Computed values

nickel monoaluminide (space group #221), substrate-free layer, 3.04 nm thick, parallel to the (110) plane, slab of 15 atomic layers, ordered N adlayer (8.6 atoms/nm²) on the top surface
functional: DFT-r2SCAN
remark: the adsorbed layer is unstable against desorbing as molecules
adsorbate height h_N measured from the film's topmost atom: 0.62 Å
d$_{min}$(N_ads–Al): 1.78 Å
d$_{min}$(N_ads–Ni): 1.79 Å

molybdenum phosphide (space group #187), substrate-free layer, 1.75 nm thick, parallel to the (0001) plane, 11 atomic layers, Mo-terminated on both sides, ordered N adlayer of 5.5 atoms/nm² on the top surface
functional: DFT-r2SCAN
adsorbate height h_N measured from the film's topmost atom: 0.95 Å
d$_{min}$(N_ads–Mo): 1.94 Å